{"formula": "carborundum", "sg": "F-43m", "case": "substitutional In on the Si site at the (111) intrinsic stacking fault, charge -1, relative to its site in the bulk on the polar fault's lower-energy side", "xc": "r²SCAN (VASP)", "remark": "not checked against measurements; uncertain by about 0.01 eV from the potential step across the fault", "site energy at 0.3 Å from the fault center toward the cation face (hexagonal stacking) [eV]": 0.034, "site energy at 2.2 Å from the fault center toward the anion face (hexagonal stacking) [eV]": -0.043, "E_seg (cubic stacking, 2.8 Å from the fault midplane toward the cation face) [eV]": 0.202, "site energy at 4.7 Å from the fault center toward the anion face (cubic stacking) [eV]": -0.011, "site energy at 12.3 Å from the fault center toward the anion face (cubic stacking) [eV]": -0.001}
{"formula": "germanium", "sg": "Fd-3m", "case": "Sb substituting for Ge at the (111) coherent twin boundary, charge 0, with its carrier, as in a heavily doped crystal, relative to its site in the bulk", "xc": "PBEsol on rescaled r²SCAN geometries (VASP)", "remark": "not checked against measurements", "segregation energy in a hexagonally stacked layer 1.2 Å from the fault centre [eV]": -0.052, "E_seg (cubic stacking, 2.1 Å from the fault midplane) [eV]": -0.029}
{"formula": "GaAs", "sg": "F-43m", "case": "interstitial Cu at the coherent twin boundary on (111), a rotation twin, charge +1, relative to its lowest site in the bulk on the polar fault's lower-energy side", "xc": "PBEsol on rescaled r²SCAN geometries (VASP)", "remark": "not checked against measurements; uncertain by about 0.005 eV from the potential step across the fault", "E_site (1.5 Å from the fault midplane toward the cation face, neighbors: 3 As + 3 Ga) [eV]": 0.001}